Within r2SCAN meta-GGA, a Ga atom (neighbours O at 1.85, 1.86 and 1.92 Å; H at 1.57 Å; nearest metal In at 3.15 Å; 1.57 Å from the defect) at an O vacancy holding one H (charge +1; as H on metal; the missing O was bonded to 2 In and 1 Ga; nearest metals Ga at 1.8 Å, In at 2.6 Å, In at 2.6 Å, Ga at 2.9 Å and In at 3.6 Å) in amorphous indium gallium oxide with an atomic In:Ga ratio of 3:1 (remark: not checked against measurements; a learned potential made the glass; without the cell's charged background, about 0.2 eV higher per unit of positive charge; with the core hole its sign may differ) is found to have an initial-state ΔBE(Ga 1s) vs. the Ga mean in the defect-free film of 0.40 eV and an initial-state Ga 1s core-level shift (CLS) from the same atom's binding energy in the pristine structure of 0.33 eV.
Within r2SCAN meta-GGA, a Ga atom (bonded to 4 O; 2.60 Å from the defect) at interstitial H (charge +1; as a hydroxyl; nearest metals Zn at 2.5 Å, Ga at 2.6 Å, In at 2.6 Å, Zn at 2.9 Å and In at 3.1 Å) in amorphous InGaZnO4 (cooled at 270 K/ps) (remark: not checked against measurements; a learned potential made the glass; without the cell's charged background, about 0.2 eV higher per unit of positive charge; with the core hole its sign may differ) is found to have an initial-state ΔBE(Ga 1s) vs. the Ga mean in the defect-free film of 0.05 eV and an initial-state Ga 1s core-level shift (CLS) from the same atom's binding energy in the pristine structure of 0.24 eV.
A Ga atom (bonded to 4 O; 1.99 Å from the defect) at an O vacancy (charge +2; the missing O was bonded to 2 In and 1 Ga; nearest metals Ga at 2.0 Å, In at 2.0 Å, In at 2.9 Å, In at 3.4 Å and Ga at 3.5 Å) in amorphous In-Ga-Zn oxide (In:Ga:Zn = 1:2:1) was studied in r2SCAN meta-GGA (remark: not checked against measurements; a learned potential made the glass; includes a lasting rearrangement of the glass; without the cell's charged background, about 0.2 eV higher per unit of positive charge; with the core hole its sign may differ), where its initial-state ΔBE(Ga 1s) vs. the Ga mean in the defect-free film equals 0.39 eV and its initial-state Ga 1s core-level shift (CLS) from the same atom's binding energy in the pristine structure equals 0.68 eV.
A Ga atom (bonded to 5 O; 2.96 Å from the defect) at an O vacancy holding one H (charge -1; as H on metal; the missing O was bonded to 2 In and 2 Zn; nearest metals Zn at 2.0 Å, In at 2.1 Å, In at 2.3 Å, Zn at 2.4 Å and Ga at 2.7 Å) in a-InGaZnO (In:Ga:Zn = 2:1:2) was studied in r2SCAN meta-GGA (remark: not checked against measurements; a learned potential made the glass; it may ionize in a larger cell; metals trap two of the electrons, and in HSE06 such forms are almost never as stable as charge +1; without the cell's charged background, about 0.2 eV higher per unit of positive charge; with the core hole its sign may differ), where its initial-state ΔBE(Ga 1s) vs. the Ga mean in the defect-free film equals -0.10 eV and its initial-state Ga 1s core-level shift (CLS) from the same atom's binding energy in the pristine structure equals -0.08 eV.
Within r2SCAN meta-GGA, a Ga atom (bonded to 4 O; 2.37 Å from the defect) at interstitial H (charge -1; as a hydroxyl; nearest metals Ga at 2.4 Å, Zn at 2.4 Å, Ga at 2.7 Å, Ga at 2.9 Å and Ga at 2.9 Å) in amorphous Ga-Zn oxide (Ga:Zn = 2:1) (remark: not checked against measurements; a learned potential made the glass; metals trap two of the electrons, and in HSE06 such forms are almost never as stable as charge +1; includes a lasting rearrangement of the glass; without the cell's charged background, about 0.2 eV higher per unit of positive charge; with the core hole its sign may differ) is found to have an initial-state ΔBE(Ga 1s) vs. the Ga mean in the defect-free film of 0.65 eV and an initial-state Ga 1s core-level shift (CLS) from the same atom's binding energy in the pristine structure of 0.74 eV.
A Ga atom (bonded to 5 O; 3.71 Å from the defect) at interstitial H (charge -1; as H on metal; nearest metals Ga at 1.5 Å, Ga at 2.9 Å, Ga at 2.9 Å, Ga at 3.0 Å and Ga at 3.3 Å) in amorphous Ga2O3 was studied in r2SCAN meta-GGA (remark: not checked against measurements; a learned potential made the glass; usually not the lowest form at this charge; without the cell's charged background, about 0.2 eV higher per unit of positive charge; with the core hole its sign may differ), where its initial-state ΔBE(Ga 1s) vs. the Ga mean in the defect-free film equals 0.31 eV and its initial-state Ga 1s core-level shift (CLS) from the same atom's binding energy in the pristine structure equals -0.11 eV.
Within r2SCAN meta-GGA, a Ga atom (bonded to 5 O; 3.56 Å from the defect) at an O vacancy holding one H (charge +1; as H on metal; the missing O was bonded to 2 In and 2 Zn; nearest metals In at 2.0 Å, Zn at 2.2 Å, In at 2.3 Å, Zn at 2.6 Å and In at 3.4 Å) in a-InGaZnO (In:Ga:Zn = 4:2:3) (remark: not checked against measurements; a learned potential made the glass; without the cell's charged background, about 0.2 eV higher per unit of positive charge; with the core hole its sign may differ) is found to have an initial-state ΔBE(Ga 1s) vs. the Ga mean in the defect-free film of 0.15 eV and an initial-state Ga 1s core-level shift (CLS) from the same atom's binding energy in the pristine structure of 0.13 eV.
Within r2SCAN meta-GGA, a Ga atom (bonded to 4 O; 3.17 Å from the defect) at interstitial H (charge -1; as a hydroxyl; nearest metals Zn at 2.5 Å, Zn at 2.5 Å, Zn at 2.5 Å, Zn at 2.6 Å and Zn at 3.1 Å) in a-InGaZnO (In:Ga:Zn = 1:1:4) (remark: not checked against measurements; a learned potential made the glass; metals trap two of the electrons, and in HSE06 such forms are almost never as stable as charge +1; without the cell's charged background, about 0.2 eV higher per unit of positive charge; with the core hole its sign may differ) is found to have an initial-state ΔBE(Ga 1s) vs. the Ga mean in the defect-free film of 0.03 eV and an initial-state Ga 1s core-level shift (CLS) from the same atom's binding energy in the pristine structure of -0.04 eV.
A Ga atom (with a share of the trapped electrons; neighbours O at 1.86, 1.89 and 1.97 Å; nearest metal In at 2.77 Å; 1.41 Å from the defect) at an O vacancy holding one H (charge -1; as H on metal; the missing O was bonded to 1 In and 2 Ga; nearest metals Ga at 1.4 Å, In at 1.9 Å, Ga at 2.1 Å, In at 3.4 Å and Ga at 3.5 Å) in a-InGaZnO (In:Ga:Zn = 1:4:1) was studied in r2SCAN meta-GGA (remark: not checked against measurements; a learned potential made the glass; metals trap two of the electrons, and in HSE06 such forms are almost never as stable as charge +1; without the cell's charged background, about 0.2 eV higher per unit of positive charge; with the core hole its sign may differ), where its initial-state ΔBE(Ga 1s) vs. the Ga mean in the defect-free film equals -0.23 eV and its initial-state Ga 1s core-level shift (CLS) from the same atom's binding energy in the pristine structure equals 0.07 eV.
Within r2SCAN meta-GGA, a Ga atom (bonded to 5 O; to 4 O without the defect; 2.62 Å from the defect) at interstitial H (charge +1; as a hydroxyl; nearest metals In at 2.6 Å, Ga at 2.6 Å, In at 2.6 Å, Ga at 2.6 Å and In at 2.9 Å) in a-InGaZnO (In:Ga:Zn = 2:1:1) (remark: not checked against measurements; a learned potential made the glass; includes a lasting rearrangement of the glass; without the cell's charged background, about 0.2 eV higher per unit of positive charge; with the core hole its sign may differ) is found to have an initial-state ΔBE(Ga 1s) vs. the Ga mean in the defect-free film of 0.21 eV and an initial-state Ga 1s core-level shift (CLS) from the same atom's binding energy in the pristine structure of 0.00 eV.
Within r2SCAN meta-GGA, a Ga atom (bonded to 4 O; 3.61 Å from the defect) at an O vacancy holding one H (charge +1; as H on metal; the missing O was bonded to 1 In, 1 Ga and 2 Zn; nearest metals Ga at 1.8 Å, Zn at 1.9 Å, In at 2.4 Å, Zn at 2.6 Å and Ga at 3.6 Å) in a-InGaZnO (In:Ga:Zn = 1:3:2) (remark: not checked against measurements; a learned potential made the glass; without the cell's charged background, about 0.2 eV higher per unit of positive charge; with the core hole its sign may differ) is found to have an initial-state ΔBE(Ga 1s) vs. the Ga mean in the defect-free film of 0.69 eV and an initial-state Ga 1s core-level shift (CLS) from the same atom's binding energy in the pristine structure of -0.01 eV.
A Ga atom (bonded to 4 O; to 5 O without the defect; 2.80 Å from the defect) at interstitial H (charge +1; as a hydroxyl; nearest metals Ga at 2.4 Å, In at 2.5 Å, Ga at 2.6 Å, In at 2.7 Å and Ga at 2.8 Å) in amorphous In-Ga oxide (In:Ga = 1:2) was studied in r2SCAN meta-GGA (remark: not checked against measurements; a learned potential made the glass; without the cell's charged background, about 0.2 eV higher per unit of positive charge; with the core hole its sign may differ), where its initial-state ΔBE(Ga 1s) vs. the Ga mean in the defect-free film equals 0.19 eV and its initial-state Ga 1s core-level shift (CLS) from the same atom's binding energy in the pristine structure equals 0.18 eV.